DFT results

When the band of the bend of OH bonded to Si (mixed with the Si-O stretch of OH bonded to Si; motion of the slab's own bonds; the lower in wavenumber of 2 such; one mode per cell) at the reacting site after the step O-SiMe3* + [AlMe2(OiPr)]2 → O-Al2Me3(OiPr)2* + SiMe4 (earlier: SiMe3(NMe2) binds at O-H and loses NMe2 as HNMe2) on SiO2(101) (α-cristobalite, 4.9 single silanols/nm²) (cell area 1.6 nm²) is calculated with r2SCAN+rVV10 (remark: such values missed their lab check in r2SCAN+rVV10; the product may have lower forms), the wave number (harmonic) is 887 cm-1.